Computed values

We ran r²SCAN on ZrTi5AgIn (Pmm2, no. 25) and found that its mean Ti–neighbor distance (14 nearest neighbors) is 3.049 Å.